Q: What does HSE06 give for Gd_Te in α-O2Te (space group P4_12_12, #92)?
A: The d_min(Gd–O), q = +3 is 2.25 Å, the gadolinium displacement from the lattice site in the +3 charge state is 0.93 Å, the d_min(Gd–O), q = +2 is 2.28 Å, the gadolinium displacement from the lattice site in the +2 charge state is 0.93 Å, the d_min(Gd–O), q = +1 is 2.25 Å and the gadolinium displacement from the lattice site in the +1 charge state is 0.63 Å.